{"formula": "bare Rh(111)", "case": "surface Rh atom (bonded to 9 Rh, and to O of the adsorbate; 0.1 Å above the adsorbate-free surface's top heavy atom; one of 4 alike) beside reacted H2O2 (split into O (on Rh) and H2O (on Rh)), coverage 1.01 per nm²", "xc": "r2SCAN+rVV10", "remark": "other products may be lower", "minimum Rh–Rh bond length [Å]": 2.67, "longest Rh–Rh bond [Å]": 2.75, "bond length between surface Rh and adsorbate O [Å]": 1.98}